First-principles data

In2GaAl2As5 (space group R3m) was studied in r2SCAN+D3(BJ)-ATM, where its formation energy equals -0.45 eV per atom. Within PET-OMat-S (machine-learned potential), Cr₂FeAl (space group No. 47) (+1.2% (001) biaxial strain) is found to have a volume of 12.3 Å³ per atom. Within LDA, SbVO4 (space group I41/amd) (remark: doubtful) is found to have an electron effective mass of 0.81 electron masses. Within PBEsol, Y₄FeRuNi₂ (space group No. 139) is found to have a density of states within about 0.4 eV of the Fermi level of 0.690 states/eV per atom, a shear modulus (Hill average) of 45.42 GPa, a Young's modulus (Hill average) of 118.7 GPa, a highest zone-centre vibration of the computed cell of 216.9 cm⁻¹, an energy of mixing from Y2RuNi and Y2FeNi in the P4/mmm structure of 3.384 meV/atom and a Poisson's ratio (Hill average) of 0.307. ordered Hg₀.₇₅Zn₀.₂₅Te (space group No. 38) was studied in SOGGA11, where its volume equals 36.6 Å³ per atom. BaMg₂Cu₂ (space group No. 139) was studied in PBEsol, where its lowest optical phonon at the zone centre (negative if imaginary) equals 95.13 cm⁻¹, its resistivity from phonons at 300 K (in the basal plane) equals 16.61 μΩ cm, its resistivity from phonons at 300 K (along c) equals 15.33 μΩ cm, its electron-phonon coupling constant λ equals 0.358 and its electrons' mean free path at 300 K equals 8.959 nm. Experimentally, Al2O3 (α, R-3c) has a static permittivity of 9.5. bixbyite alumina (space group No. 206) was studied in PBEsol, where its static dielectric constant equals 9.9. CsMg₄Bi₃ (space group No. 123) was studied in r2SCAN, where its formation energy equals -0.50 eV per atom.